interstitial In near the amorphous-SiO2-on-amorphous-InGaZnO4 interface (model 2), 3.7 Å deep in the amorphous SiO2 measured from interface #2, number of O bonds 4 for charge +3 e and 1 for charge +1 e / HSE06 (remark: one site in one model; one charge is only metastable; includes a wider rearrangement of the stack; not converged with the cell's size; an unsure charge correction; this method missed its lab check; includes rebonding) / vertical level above valence band of amorphous InGaZnO4 (charge +2 to +3) 0.22 eV / relaxation energy after the vertical transition (charge +2 to +3) 2.98 eV / mass-weighted displacement ΔQ between the charge states (+3/+2) 21.2 amu^½ Å